1. AuCl (I4/mmm): DFT (LDA) mean density of states in a window of roughly ±0.2 eV centred on EF 0.299 states/eV per atom, average Fermi velocity 7.105 10⁵ m/s
2. HgSnSe2 (R-3m), on the lattice of PbSnSe2: revTPSS mean density of states in a window of roughly ±0.2 eV centred on EF 0.415 states/eV per atom, average Fermi velocity 5.295 10⁵ m/s
3. CuTi (Amm2, No. 38), -3% axial strain along [100] at fixed cross-section: DFT-PBEsol mean density of states in a window of roughly ±0.2 eV centred on EF 1.008 states/eV per atom
4. L12 InMg3 (Pm-3m, No. 221): AM05 mean density of states in a window of roughly ±0.2 eV centred on EF 0.393 states/eV per atom, average Fermi velocity 10.53 10⁵ m/s